amorphous Ga-Zn-O with Ga:Zn = 1:1, Ga atom (bonded to 4 O; 3.19 Å from the defect) at an O vacancy (charge +2; the missing O was bonded to 2 Ga and 1 Zn; nearest metals Ga at 2.0 Å, Ga at 2.1 Å, Zn at 2.1 Å, Ga at 2.2 Å and Ga at 3.2 Å) by DFT-r2SCAN (remark: such values missed their lab check; a learned potential made the glass; includes a lasting rearrangement of the glass) => ⁷¹Ga NMR quadrupolar coupling parameter C_Q 20.3 MHz, ηQ 0.73
Ge(100)-(2×1), with one H on each dimer atom, band of the antisymmetric N-C stretch of CH3 bonded to N (one mode per cell) at the reacting site after the step Ge-H* + SiMe3(NMe2) → Ge-NMe2* + SiHMe3, 1.3 nm² cell by DFT-PBEsol (remark: not checked against measurements; the product may have lower forms; rough, from few k-points) => IIR per cell (in-plane, x + y) 190 km/mol
amorphous In-Ga-O with In:Ga = 1:5, O atom (bonded to 2 In and 1 Ga at 1.87 to 2.13 Å), defect-free, quenched sample 6 by DFT-r2SCAN (remark: such values missed their lab check; a learned potential made the glass) => NQCC C_Q for ¹⁷O 4.80 MHz, ηQ 0.78
second TS in the cleavage of the Si-N bond of Si(NH2)2(OH)-NH2 by H3PO4 with H3O⁺ in water (cluster model of Si₃N₄), 3 further explicit waters, etchant at 1 mol/L, its parts already together, associative path; at this point: H transfer by ωB97M-V/SMD//B3LYP-D4 => WBI of the Si–N bond to the leaving group 0.47, IAO atomic charge at the Si centre 1.83 e, IAO charge on the leaving N -0.76 e
reaction Ru(CO)4* → Ru(CO)3* + CO* on Ru/Si-terminated CsCl-type RuSi(110) precovered with 5.1 Cl per nm², 0.97 nm² cell by optB88-vdW//rev-vdW-DF2 (remark: the same calculation in rev-vdW-DF2 missed its lab check on clean surfaces' barriers; the barrier may be too high, as the path starts above the reactants' lowest state; the saddle has no imaginary mode on a rigid slab; the layer rearranges into a higher form than its reference, and a lower one may exist) => transition-state energy referenced to the vapor-phase reactant -2.45 eV
GaAl3P4 in P-43m, B on Ga's site, an ordered alloy by DD-RSH-CAM => only thermodynamically stable charge state 0.00 e
β-Si3N4(0001) with 6.0 NH2 and 6.0 NH per nm², gain peak (mostly the symmetric N-H stretch of weakly hydrogen-bonded NH2 bonded to Si) in the infrared difference spectrum (after less before, reacting groups only, field normal to the surface, 20 cm-1 line width) of the step N-H* + HfBr4 → N-HfBr3* + HBr, 1.5 nm² cell by r²SCAN+rVV10 (remark: not checked against measurements; the product may have lower forms) => ΔIIR gained per cell (equal-height single line) 26 km/mol
gaseous InMe(NCO), name: (isocyanato)(methyl)indium by G0W0@ωB97X-D3(BJ)//ωB97X-D3(BJ) (remark: not checked against measurements) => binding energy of occupied level 7 counted down from the HOMO, degenerate levels counted once 14.9 eV, binding energy of occupied level 8 counted down from the HOMO, degenerate levels counted once 15.6 eV, binding energy of occupied level 9 counted down from the HOMO, degenerate levels counted once 15.8 eV, binding energy of occupied level 10 counted down from the HOMO, degenerate levels counted once 16.8 eV, binding energy of occupied level 11 counted down from the HOMO, degenerate levels counted once 22.3 eV, binding energy of occupied level 12 counted down from the HOMO, degenerate levels counted once 24.9 eV
O-precovered Ru(0001) (0.25 ML, hcp sites, 2×2), O atom (bonded to C, and to Ru of the surface; one of 3 alike) of intact adsorbed Cr(CO)6, coverage 0.99 per nm² by r²SCAN ΔSCF on r²SCAN+rVV10 geometries (remark: its lab check passed, but had no case like this; at best metastable, as a reacted form is lower) => O 1s BE (vs. EF, one-point calibration to experiment) 531.09 eV
inward diffusion of B at the TiN(100) surface, 1.4 B atoms/nm², from its most stable site on the surface to that up to 2.15 Å deep by r²SCAN+rVV10 + harmonic transition-state theory on rescaled rev-vdW-DF2 geometries and vibrations (remark: not checked against measurements; magnetic, but relaxed without spin; the highest saddle may be that of a move along the surface; the saddle leads to a state with a displaced host atom) => log10 k (k in s⁻¹) at 200 °C -18.4, log10 k (k in s⁻¹) at 300 °C -13.1, log10 k (k in s⁻¹) at 400 °C -9.3
surface reaction CH3C(C)(O)O_ads → CH3C(O)O_ads + C_ads over Ir(100) by harmonic transition-state theory on r²SCAN+rVV10//rev-vdW-DF2 (remark: the same calculation in rev-vdW-DF2 missed its lab check on barriers) => lg(k_fwd/s⁻¹) at 200 °C 9.6, lg(k_fwd/s⁻¹) at 300 °C 10.3, lg(k_fwd/s⁻¹) at 400 °C 10.8, log₁₀(k_−1/s⁻¹), reverse step, per site with θ = 1 for each reacting adsorbate, T = 300 °C -5.4
Al8SbAs7 in F-43m, cubic, tungsten dopant on an aluminum site, an ordered alloy, on the 16e site with 3 As + 1 Sb neighbours at a mean 2.49 Å by r²SCAN with HSE06 band edges (remark: such peaks were too low in GaN) => emission maximum assuming radiative hole capture by a center of charge 0 1.12 eV
interstitial oxygen near the interface between amorphous HfO2 and monolayer WSe2, 6.8 Å into the amorphous HfO2 from interface 2, bonded to 2 Hf + 1 O at charge 0, bonded to 3 Hf at charge -2 by HISS (remark: one site in one model; one charge is only metastable; its depth differs with its charge; the same calculation in HSE06 missed its lab check) => 0/-2 transition energy above the valence-band top of single-layer WSe2 -0.23 eV
a-SiCN:H with 21 at.% H (modeled as Si46N32C26H28), reaction Si-H + H2 → Si-H + H2 of one molecule with one Si-H bond, at one 1.46 Å bond picked as typical, with the attacked Si bonded to 1 H and 3 N, and the leaving H to 1 Si by rev-vdW-DF2 on r²SCAN+rVV10 geometries (remark: not checked against measurements; the glass is a bond-switching model; this glass's gap and easiest reactions may be those of defects) => encounter complex energy relative to the infinitely separated molecule and glass 0.14 eV
monoclinic HfO2 in P21/c, Ta on Hf's site next to interstitial H, net spin 1 μB at charge +1 and 0 μB at charge 0, in a metastable form at charge +1 by DFT-HSE06 (remark: one charge is never the lowest (negative U)) => mass-weighted lattice relaxation ΔQ between the +1 and 0 charge states 5.25 amu^½ Å, largest atom displacement on changing charge state, +1/0 1.05 angstrom
N on O's site near the interface of amorphous Al2O3 on amorphous In3GaZn2O8, 0.1 Å into the amorphous In3GaZn2O8 from interface 1, at a site bonded to 1 Al + 1 Ga + 1 In by DFT-HSE06 (remark: one site in one model; a metastable level; the glass itself may hold the carrier; not converged with the cell's size; this method missed its lab check) => thermodynamic charge-state transition energy (+1/0) measured from the valence band top of amorphous In3GaZn2O8 1.54 eV, trap level (+1/0) below EC of a-In3GaZn2O8 0.72 eV, thermodynamic charge-state transition energy (+1/0) measured from the valence band top of amorphous Al2O3 1.37 eV, trap level (+1/0) below EC of a-Al2O3 4.07 eV
thermal ALD of Mo2N on Mo/N-terminated β-Mo2N(001) from MoOCl4, then NH3, doses: 10 Pa for 2 s then 100 Pa for 10 s, with 5 s purges by a mean-field microkinetic model on RPBE//rev-vdW-DF2 (worse than guessing on published processes) (remark: this model missed its lab check; the model lacks some of a nitride's states, so a lack of growth may be false; saturation is unsure, as dense layers rebuild the surface; no growth of Mo2N, with solid MoCl2 favoured; that may be false, as this functional puts deposition too far uphill) => net areal density of Mo atoms added per cycle at 100 °C 0.00 atoms/nm², net areal density of N atoms added per cycle at 100 °C 0.00 atoms/nm², net areal density of Mo atoms added per cycle at 200 °C 0.00 atoms/nm², net areal density of N atoms added per cycle at 200 °C 0.00 atoms/nm², net areal density of Mo atoms added per cycle at 300 °C 0.00 atoms/nm², net areal density of N atoms added per cycle at 300 °C 0.019 atoms/nm²
amorphous In-Ga-O with In:Ga = 3:1, O atom (bonded to 4 In; 2.76 Å from the defect) (the higher in coupling of 2 such) at an O vacancy holding one H (charge +1; as H on metal; the missing O was bonded to 4 In; nearest metals In at 2.0 Å, In at 2.2 Å, In at 2.4 Å, In at 2.6 Å and In at 3.3 Å) by LAK on r²SCAN geometries (remark: such values missed their lab check; a learned potential made the glass) => NQCC C_Q for ¹⁷O 3.44 MHz
amorphous InGaZnO4 surface carrying 6.9 × 10¹⁴ OH/cm², band of the O-H stretch of weakly hydrogen-bonded OH bonded to Ga and In (one mode per cell) at the reacting site after the step O-H* + Si(OEt)4 → O-Si(OEt)3* + EtOH, 1.2 nm² cell by DFT-PBEsol (remark: one small patch, and a learned potential made the glass; the product may have lower forms) => average interatomic distance in the bonds that stretch 0.977 angstrom
(101)-oriented alpha-cristobalite SiO2 with 4.9 Q3 Si-OH surface sites per nm², gain peak (mostly the umbrella of CH3 bonded to Al) in the infrared difference spectrum (after less before, reacting groups only, field normal to the surface, 20 cm-1 line width) of the step O-SiMe3* + Al2Me6 → O-Al2Me5* + SiMe4 (earlier: SiMe3(NMe2) binds at O-H and loses NMe2 as HNMe2), 1.6 nm² cell by r²SCAN+rVV10 (remark: not checked against measurements; the product may have lower forms) => ΔIIR gained per cell (equal-height single line) 28 km/mol
NH3 adsorbed on Mo(321) with an Cl precoverage of 7.2 nm⁻², 1.11 nm² cell by rev-vdW-DF2 => net Bader charge of the adsorbate 0.09 e, work function change upon adsorption, ΔΦ -0.22 eV, upper end of the adsorbate's harmonic vibrational spectrum 3397 cm^-1
Cr/Pt(111) (single adatom, B step, triangular microfacet) by transition-state theory on RPBE with PBEsol's prefactor (remark: the same calculation in r2SCAN+rVV10 missed its lab check on barriers) => periphery-diffusion hopping rate per path along the foot of the step at 25 °C 6.2e+06 s⁻¹, periphery-diffusion hopping rate per path along the foot of the step at 100 °C 8.2e+07 s⁻¹, periphery-diffusion hopping rate per path along the foot of the step at 250 °C 1.5e+09 s⁻¹, periphery-diffusion hopping rate per path along the foot of the step at 400 °C 7.8e+09 s⁻¹
amorphous In-Ga-O with In:Ga = 1:1, Ga atom (bonded to 5 O; to 4 O without the defect; 3.66 Å from the defect) at an O vacancy (charge +2; the missing O was bonded to 1 In and 2 Ga; nearest metals In at 2.4 Å, Ga at 2.9 Å, In at 3.3 Å, Ga at 3.4 Å and Ga at 3.5 Å) by DFT-r2SCAN (remark: such values missed their lab check; a learned potential made the glass; includes a lasting rearrangement of the glass) => ⁷¹Ga NMR quadrupolar coupling parameter C_Q 12.9 MHz, ηQ 0.64
monolayer BN on a polar monolayer of α-In2Se3-type Al2Se3, √7×√7 on √3×√3 cells, rotated by 11°, the polar layer strained to fit, the polar layer's dipole towards BN, which lies on its fourfold side by optB86b-vdW (remark: not checked against measurements; sensitive to the choice of valence shells) => interlayer adhesion energy 18.14 meV Å⁻², interlayer spacing d (between the facing atomic planes) 3.470 angstrom
bare (100) face of Si with tilted dimers in p(2×2) periodicity, one impact of a neutral 25 eV Kr atom, incident along the normal, aimed at a point 0.1 Å from the highest Si atom, on a line that passes 0.10 Å from Si at the top and 1.82 Å from Si 1.4 Å below the top, slab at 0 K, depths below the host's highest atom, negative above it by r²SCAN molecular dynamics (remark: one trajectory, not a mean) => projectile depth d(t = 69.8 fs) -0.09 angstrom, projectile depth d(t = 121.3 fs) 1.18 angstrom, projectile depth d(t = 205.3 fs) 1.41 angstrom, projectile depth d(t = 304.3 fs) -0.31 angstrom, projectile depth d(t = 358.3 fs) -1.54 angstrom
YAG (Y3Al5O12) in Ia-3d, interstitial B by DFT-r2SCAN (remark: the spin is unsure; a lower state may be missing; this charge state isn't settled) => m_loc(B), q = 0, PAW-sphere projection 0.25 Bohr magnetons, m_loc(B), q = -2, PAW-sphere projection 0.28 Bohr magnetons
gas-phase dissociation Pt(CO)3(PMe3) → Pt(CO)2(PMe3) + CO by B2GP-PLYP-D3(BJ)//ωB97X-D3(BJ) (remark: not checked against measurements) => 0 K bond dissociation energy 0.88 eV
anatase titania in I4_1/amd, tetragonal, yttrium dopant on a titanium site, charge 0, spin 1/2, about C2v symmetry, nucleus: Ti with 6 O at 1.82 to 2.14 Å, 2.14 Å from the atom with the most spin, mean of 2 alike by DFT-HSE06 (remark: a lower, rearranged state exists) => spin-up minus spin-down p occupation in the atom's PAW sphere -0.003 electrons, integrated d spin density inside the atomic PAW sphere -0.018 electrons
Ag(111) surface carrying 10.4 adsorbed fluorine atoms per nm², with no termination before adsorption, reaction HF(g) → F(surface) + 1/2 H2(g), 0.86 nm² cell by r²SCAN+rVV10 (remark: this method missed its lab check; a rebuilt layer, which a real surface needn't reach) => average reaction energy from zero to this coverage 0.19 eV
the reaction Rh(hfac)(CO)2* → Rh(CO)2* + hfac* on Rh(111) precovered with 11.4 Al per nm², 1.57 nm² cell, hfac: hexafluoroacetylacetonate by harmonic transition-state theory on RPBE//rev-vdW-DF2 (remark: the surface itself rearranges; it may split as it lands; the layer has a lower arrangement that the search missed; the search may have missed a lower arrangement of the layer; may be too fast, as any rise to the separated fragments isn't counted) => lg(k_fwd/s⁻¹) at 200 °C 8.9, lg(k_fwd/s⁻¹) at 300 °C 9.6, lg(k_fwd/s⁻¹) at 400 °C 10.2
hafnium orthosilicate (HfSiO4) in I4_1/amd, tetragonal, silicon-on-hafnium antisite defect adjacent to a silicon-on-hafnium antisite defect, charge -1, spin 1/2, about C1 symmetry, nucleus: Si with 4 O at 1.60 to 1.68 Å, part of the defect, 2.89 Å from the atom with the most spin by DFT-HSE06 (remark: this charge is never the stable one) => Voronoi atomic spin population ρ 0.034 electrons, s-orbital spin population in the atom's PAW sphere -0.001 electrons, integrated d spin density inside the atomic PAW sphere 0.003 electrons
reaction Hf(HN(CH3)2)(N(CH3)2)CpN* → Hf(N(CH3)2)CpN* + HN(CH3)2* on Hf/N-terminated HfN(100) by harmonic transition-state theory on r²SCAN+rVV10//rev-vdW-DF2 (remark: the same calculation in rev-vdW-DF2 missed its lab check on barriers; the barrier may be far too high, as the path may not begin at the reactant's lowest pose; no saddle, as the path falls straight to the products) => lg(k_fwd/s⁻¹) at 200 °C -0.9, lg(k_fwd/s⁻¹) at 300 °C 1.6, lg(k_fwd/s⁻¹) at 400 °C 3.4, log₁₀(k_−1/s⁻¹), reverse step, per site with θ = 1 for each reacting adsorbate, T = 300 °C 1.4